Compound, System, Theory, Remark, N(EF) in cation plane 7 [per eV per cation], N(EF) in cation plane 8 [per eV per cation]
wurtzite Al0.86B0.14N(0001) slab between two WSi2(110) contacts held at equal potential, "8 cation planes thick, ordered alloy with zigzag chains of the rarer cation, tetragonal WSi2 strained to fit the film, single domain, planes counted from the interface that the polarization points away from", r2SCAN+rVV10, not checked against measurements; an interface reacted, 0.0028, 0.016